Computed values

According to r²SCAN, monoclinic H6K2O10SeTe (C2/c) (remark: without LO-TO splitting) has a highest zone-center phonon of 3386 cm⁻¹.
At the r²SCAN level, rhombohedral F6PdSr (R-3) (remark: without LO-TO splitting) shows a highest zone-center phonon of 590 cm⁻¹.
According to r²SCAN, Sr3ErRhO6 (R-3c) (remark: without LO-TO splitting) has a highest zone-center phonon of 587 cm⁻¹.
At the r2SCAN+rVV10 level, tetragonal In2SeTe2 (I4_1md) (remark: without LO-TO splitting) shows a highest zone-center phonon of 225 cm⁻¹.